Task: estimate the r2SCAN+rVV10 result for a free-standing (010) slab of antipolar orthorhombic (Pbca) HfO₂ with 6 cation layers (Miller indices referred to a 10.0 × 5.2 × 5.0 Å cell, under +1.5% biaxial strain, clean surfaces) (remark: not checked against measurements).
Answer: mean cation–O bond length for 2-coordinate O at the surface 1.95 Å, mean net Bader charge of surface O coordinated to 2 metal atoms -1.22 e, mean cation–O bond length for 3-coordinate O at the surface 2.09 Å, mean net Bader charge of surface O coordinated to 3 metal atoms -1.33 e, mean cation–O bond length for 4-coordinate O at the surface 2.18 Å and mean net Bader charge of surface O coordinated to 4 metal atoms -1.36 e

Task: estimate the r2SCAN+rVV10 result for a free-standing (100) film of 6 cation layers cut from polar orthorhombic (Pca21) Hf0.5Zr0.5O2 (polar axis c, Hf and Zr in alternate planes, in-plane lattice relaxed, with areas as cut, bare, faces named by its polarization as cut) (remark: not checked against measurements; the film left that phase as it relaxed, and what it became depends on the search).
Answer: average M–O_2c bond length on the positive polar face 1.98 Å, average q_Bader of O bound to 2 cations (P+ face) -1.24 e, average M–O_4c bond length on the positive polar face 2.21 Å and average q_Bader of O bound to 4 cations (P+ face) -1.37 e